Computed values

* monoclinic Ag5Au4Zn2 in P2/m: r2SCAN meta-GGA N(EF) with SOC 0.25 per eV per atom